## rock-salt MgSe, (110) surface plane, film 9.7 angstroms in thickness
HSE06 results
electron affinity: 3.73 eV